Fd-3m LuRh2(110) on Fd-3m La2Hf2O7(110) by r2SCAN+rVV10 with HSE06 band edges (remark: this method failed a lab check: a barrier's change between two metals on one substrate) → electron barrier 2.17 eV, hole barrier 3.74 eV
TaNi2–Ga2AsSb (110) interface by r2SCAN with HSE06 band edges (remark: this method failed its lab check) → electron barrier -0.03 eV, hole barrier 0.44 eV
BaO-terminated cubic perovskite-structured BaZrO3 (001)–La (001) interface by r2SCAN+rVV10 with HSE06 band edges → electron barrier 0.33 eV
Pd2As–4H-SiC (0001) interface by r2SCAN with HSE06 band edges (remark: this method failed its lab check) → electron barrier 1.41 eV, hole barrier 1.73 eV
Hf5Sn3–4H-SiC (0001) interface by r2SCAN with HSE06 band edges (remark: this method failed its lab check) → electron barrier 0.98 eV, hole barrier 2.16 eV
PaAs2 (001) on a SnF3 (100) substrate by r2SCAN+rVV10 with HSE06 band edges (remark: this method failed a lab check: a barrier's change between two metals on one substrate) → electron barrier 0.89 eV, hole barrier 3.08 eV
TiCu2Al–AlN (000-1) interface by r2SCAN with HSE06 band edges (remark: this method failed its lab check) → electron barrier 3.03 eV, hole barrier 2.57 eV
Sc5Si3–SiGe (110) interface by r2SCAN with HSE06 band edges → electron barrier 0.59 eV, hole barrier 0.44 eV